Simulation summary

With DFT-r2SCAN, we obtain for Si substituting for Al at the Σ5 (210)[001] symmetric tilt grain boundary in CsCl-type NiAl (substituting for Al 1.9 Å from the boundary plane, one solute atom per 0.73 nm²) (remark: not checked against measurements) an energy of the segregated solute minus that of the solute on a substitutional site in bulk NiAl of 0.03 eV.